Simulation summary

InGaZnO<sub>4</sub> (amorphous, low density, 4.75 g/cm³), O atom (bonded to 3 In; 3.05 Å from the defect) at an O vacancy (charge 0; the missing O was bonded to 3 In; nearest metals In at 1.9 Å, In at 2.0 Å, In at 3.0 Å, Zn at 3.3 Å and In at 3.6 Å) by r2SCAN (remark: not checked against measurements; a learned potential made the glass; with the core hole its sign may differ) => initial-state O 1s core-level shift (CLS) from the mean O binding energy in the defect-free film -0.25 eV, initial-state O 1s core-level binding energy shift relative to the same atom in the defect-free structure -0.18 eV